Computed values

* hcp Ir: DFT (PBE) lattice constant a 2.750 Å, lattice constant c 4.453 Å, density 21.88 g/cm³, mean distance to the nearest neighbour 2.735 Å, shortest distance between two atoms 2.735 Å; vs expt.: Ir (fcc, Fm-3m): density 22.5 g/cm³ (293 K)
* Al2NbRu4Ti (R-3m), Zn-for-Al substitution (Zn_{Al}), doped with 12.5% zinc: DFT-LDA lattice constant a 4.270 Å, lattice constant c 20.90 Å, mean distance from the doped site to its 8 nearest neighbours 2.632 Å, change in volume per atom -0.092 %
* Co3Ge2 (P-6m2), (11-20) surface, film thickness 5.8 Å: DFT (PBEsol) mean distance to the nearest neighbour 2.353 Å, distance between the film's outermost nuclei 4.266 Å, shortest distance between two atoms 2.272 Å
* CSi3 (P-4m2), neutral vacant C site (Va_{C}), cell size N_atoms = 32: r2SCAN meta-GGA density of states within about 0.4 eV of the Fermi level 0.204 states/eV per atom
* ordered Ta1.5Nb0.5O5 (Amm2), neutral vacant O site (Va_{O}) (site 4 of 6), relative to the pure elements, supercell of 28 atoms: MACE-MPA-0+D3(BJ) (machine-learned potential) formation energy 4.58 eV
* MgSiO3 (R3c), neutral Si vacancy, 40-atom cell, from the pure elements: DFT (PBEsol) formation energy 13.53 eV
* O3W (P-42_1m), neutral vacant W site (Va_{W}), cell size N_atoms = 32: HSE06@PBE theoretical gap between filled and empty levels 1.800 eV
* Mg2S3Se3SnZn3 (P31m), (10-10) surface, film thickness 18.1 Å: DFT (PBE) electron affinity 3.50 eV